First-principles data

* amorphous SiO2 on amorphous InGaZnO4, In atom (bonded to 4 O at 1.96 to 2.17 Å; 6.1 Å from the defect's centre; 0.3 Å into the amorphous SiO2 from the interface) at an O vacancy with added N (charge +4; spin moment 1 μB; 0.4 Å into the amorphous SiO2 from the interface) in a stack: HSE06 hybrid DFT (remark: one small model of the interface; includes a wider rearrangement of the stack; atoms move off their sites; the passivant doesn't stay bonded at the defect) intrinsic-atomic-orbital (IAO) charge of In (ground state) 1.36 e